{"formula": "(2×1)-reconstructed Si(100) surface with one Si–OH and one Si–H per dimer, all Si–OH on the same side of the row", "case": "Si atom (in Cl4Si2; bonded to Cl and Si, and to 2 O of the surface) of the adsorbed product of the step O-H* + O-Si(SiCl3)Cl2* → (O)2Si(SiCl3)Cl* + HCl (earlier: Si2Cl6 binds at O-H and loses Cl as HCl; SiCl3 = trichlorosilyl), surface coverage 0.85 nm⁻²", "xc": "r²SCAN+rVV10", "remark": "the surface is metastable, as it has a lower form; the product may have lower forms", "silicon–chlorine bond length [Å]": 2.05, "r(Si-Si) [Å]": 2.33, "distance from adsorbate Si to the bonded surface O atom [Å]": 1.63, "height along the surface normal, measured from the adsorbate-free slab's topmost heavy atom [Å]": 0.8}